Computed values

Formula & Space group & System & Functional & Remark & Result \\
\hline
Y4RuNi3 & I4/mmm & +0.75% biaxial strain in the (001) plane & SevenNet-0 (machine-learned potential) & - & energy relative to the unstrained cell 0.976 meV/atom; mean in-plane stress, positive in tension 1.058 GPa \\
CaLa$_2$ZrO$_6$ & R3, #146 & - & MACE-MPA-0+D3(BJ) (machine-learned potential) & - & elastic constant C44 50.61 GPa; Poisson's ratio (Hill average) 0.294; longitudinal speed of sound in a polycrystal 5.705 km/s; transverse speed of sound in a polycrystal 3.079 km/s; elastic Debye temperature 413.5 K \\
FeCoPt & Pnma, #62 & - & PBEsol & - & net moment 1.57 μB/atom \\
CsK$_2$Ag$_3$C$_6$ & C2/m, #12 & - & evGW0@r²SCAN & - & calculated band gap 4.55 eV \\
NiAg$_4$Al$_5$ & P3m1, #156 & - & PET-OMat-S (machine-learned potential) & - & volume 16.1 Å³/atom \\
MgHg$_2$Be$_2$Te$_5$ & R3m, #160 & at 1 GPa & r²SCAN-L & - & calculated smallest direct gap 0.903 eV \\
fcc neptunium dihydride & - & +0.8% biaxial strain in the (001) plane & TASK & not the ground state & net moment 1.48 μB/atom \\
SnMgSe$_2$ & Pmc2$_1$, #26 & - & HSE06 & - & density 3.848 g/cm³; mean distance to the nearest neighbour 2.587 Å; lattice constant a 4.165 Å; lattice constant b 9.672 Å; lattice constant c 6.447 Å; mean distance from the Sn site to its 3 nearest neighbours 2.743 Å \\